crystal  symmetry  theory  density of states within about 0.2 eV of the Fermi energy [states/eV per atom]
Mg₂Ca₆O  Fm-3m  DFT (LDA)  0.899